First-principles data

AuCuSn2 in P-3m1, +1.2% uniaxial strain along [0001] by DFT (PBEsol) → DOS within ~0.2 eV of EF 0.328 states/eV per atom, mean Fermi velocity ⟨vF⟩ 11.40 10⁵ m/s, elastic strain energy 1.052 meV per atom